Simulation summary

[HSE06 on r2SCAN+rVV10 geometries] polar orthorhombic (Pca21) Hf0.5Zr0.5O2 with Sc on 12.5% of the cation sites and compensating vacancies on 3.12% of the O sites, (111) film at +2% biaxial strain, one quasi-random Hf14Zr14Sc4O62 cell, lowest unconstrained path found for polarization reversal in 32 formula units (remark: the polar phase is strongly distorted): theoretical bandgap (at the transition state) = 5.4 eV
[HSE06 on r2SCAN+rVV10 geometries] wurtzite GaN with Zn on 12.5% of the cation sites and W on 4.17% of the cation sites, stress-free, one quasi-random Ga40Zn6W2N48 cell (remark: this method missed its lab check): theoretical bandgap (counting any defect levels) = 2.0 eV
[HSE06 on r2SCAN+rVV10 geometries] monoclinic (P21/c) ZrO2 with N on 3.12% of the anion sites and compensating vacancies on 1.56% of the O sites, clamped to the polar phase's (111) plane at +2% biaxial strain, in its own lowest orientation, Zr32O61N2 cell (remark: not checked against measurements): theoretical bandgap (counting any defect levels) = 4.6 eV
[HSE06 on r2SCAN+rVV10 geometries] polar Pca2₁ HfO2 containing In on 6.25% of cation sites together with compensating O-site vacancies on 1.56% of O sites, (111) film at +2% biaxial strain, one quasi-random Hf30In2O63 cell, uniform polarization reversal with oxygen crossing the cation planes, through Pbcm: theoretical bandgap (at the transition state) = 4.9 eV
[DFT-HSE06] monoclinic (P21/c) ZrO2 with Y on 12.5% and Si on 6.25% of cation sites and compensating vacancies on 3.12% of O sites, stress-free, one quasi-random Zr26Y4Si2O62 cell (remark: not checked against measurements; the monoclinic phase is strongly distorted): theoretical bandgap (counting any defect levels) = 5.5 eV
[HSE06 on r2SCAN+rVV10 geometries] La-doped antipolar orthorhombic Pbca HfO2 with 12.5% La on the cation sites and 3.12% charge-compensating O vacancies on the O sites, clamped to the polar phase's (001) plane at -2% biaxial strain, in its own lowest orientation, one quasi-random Hf28La4O62 cell (remark: not checked against measurements): theoretical bandgap (counting any defect levels) = 5.5 eV
[HSE06 on r2SCAN+rVV10 geometries] B3-type ZnO with cation-site occupancies of 8.33% Na and 8.33% Sc, stress-free, one quasi-random Zn40Na4Sc4O48 cell (remark: this method missed its lab check): theoretical bandgap (counting any defect levels) = 2.5 eV
[HSE06 on r2SCAN+rVV10 geometries] sphalerite-type Zn0.67Mg0.33O with Ce occupying 2.08% of the cation sublattice and compensating vacancies occupying 2.08% of it, stress-free, one quasi-random Zn30Mg16CeO48 cell (remark: this method missed its lab check): theoretical bandgap (counting any defect levels) = 3.0 eV